DFT results

crystal; symmetry; case; method; result
Ag2TeSe4; Pbam; Ta incorporated on the Te sublattice, site fraction 1/4; r2SCAN; N(E) within ~0.4 eV of E_F 0.459 states/eV per atom
CoNi2Ga6; P-3m1; neutral Co-on-Ni antisite, cell size N_atoms = 36; PBEsol; N(E) within ~0.4 eV of E_F 0.518 states/eV per atom
Ga4N3P; R3m; neutral Ga vacancy (site 2 of 4), 32-atom cell; r²SCAN+SOC; N(E) within ~0.4 eV of E_F 0.199 states/eV per atom
MnCo3Ni3; P63/m; -; HSE06; "N(E) within ~0.4 eV of E_F 0.406 states/eV per atom; spin polarization near E_F -42.54 %; maximum atom-resolved spin moment 3.919 μ_B"